Q: What does r2SCAN+rVV10 give for atomic N adsorbed on bare CoSi2(111), ending in a Si-Co-Si trilayer (adsorbate density 0.91 nm^-2) (remark: not checked against measurements; a bond of the surface opens)?
A: The electronic adsorption energy ΔE_ads, exothermic negative is -5.41 eV and the adsorption energy relative to ½ N2 is -0.62 eV.

Task: estimate the HSE06 on r2SCAN geometries result for an O atom (bonded to 1 In and 2 Ga; 2.88 Å from the defect) at interstitial H (charge -1; as H on metal; nearest metals Ga at 1.5 Å, In at 3.0 Å, In at 3.0 Å, Ga at 3.1 Å and Ga at 3.2 Å) in indium gallium oxide (amorphous, 1 In per 2 Ga) (remark: such values missed their lab check; a learned potential made the glass; usually not the lowest form at this charge).
Answer: ¹⁷O NMR quadrupolar coupling parameter C_Q 4.94 MHz

Q: What does B2GP-PLYP-D3(BJ)//ωB97X-D3(BJ) give for dissociative ionization of gaseous TiCl3(OCH2CF3) to TiCl3⁺ + OCH2CF3 + 2e⁻ by electron impact (remark: not checked against measurements)?
A: The thermochemical onset at 0 K is 13.00 eV.

Q: What does r2SCAN+rVV10 give for MeSO3H adsorbed on β-Si3N4(0001) with 6.0 F and 6.0 NH per nm² (coverage 0.67 per nm², intact)?
A: The surface deformation energy is 0.08 eV, the distortion energy of the adsorbate, E_dist,ads is 0.04 eV, the adsorbate-slab interaction energy, excluding deformation energies is -0.85 eV and the adsorption energy contribution from nonlocal vdW correlation is -0.27 eV.